r²SCAN+D3(BJ) gives Nb2O8ScY in P2 (remark: doubtful: the cell and its end members may not have kept one structure) an energy of mixing from ScNbO4 and YNbO4 in the P2/c structure of 26.49 meV/atom.